First-principles data

AgCuIn10S16 (P-4m2) by r2SCAN -> bulk modulus B0 74 GPa
intermetallic Ba₂Sr₂Ag₃ (C2/m) by r2SCAN -> EFG Vzz (Ba) 5.61 ×10²¹ V/m², asymmetry parameter η of the Ba EFG tensor 0.61, Ba quadrupolar coupling constant CQ (absolute value) 32.0 MHz, highest Ba NQR frequency 17.0 MHz, EFG Vzz (Sr) -5.67 ×10²¹ V/m², asymmetry parameter η of the Sr EFG tensor 0.92